First-principles data

Compound	Space group	System	Theory	Remark	Electron affinity [eV]
In₃Ga₅Se₄S₄	Pm	atomically thin sheet, 2 layers	PBEsol+D3	doubtful	4.13
InAl3P3As	Cm	(010) surface, 4.0 Å film	LDA	-	3.89
NaZnAsO4	I-4	(100) surface, 7.7 Å film	r2SCAN	-	4.01
In₂Ga₂Se₃Te	Pm	atomically thin sheet, 1 layer	vdW-DF	doubtful	4.91
Cs2BaCd2O4	C2/m	(010) surface, 7.9 Å film	HSE06	-	1.41
PbSbO₂I	Cmcm	(100) facet, 5.7 Å film	BEEF-vdW	-	4.86
MgS₂	Pa3̄	(001) facet, 9.1 Å film	r2SCAN	-	3.05
Ba₄SbTe₂Br	I4/mmm	(100) facet, 13.8 Å film	PBEsol	-	2.70
scheelite-type ScVO₄	-	(001) facet, 10.6 Å film	HSE06	-	4.80
HfZrS₂Se₂	C2/m	atomically thin sheet, 3 layers	SCAN+rVV10	-	5.23
In4GaAs5	I-4	(100) surface, 14.2 Å film	r2SCAN	-	3.80
AgHg₂AlS₄	I4̄2m	(100) facet, 14.4 Å film	HISS	-	4.93